Task: estimate the r2SCAN shifted to the HSE06 gap result for MgSbF6 [R-3].
Answer: ordinary refractive index at 589 nm 1.06 and RI at 589 nm (along c) 0.73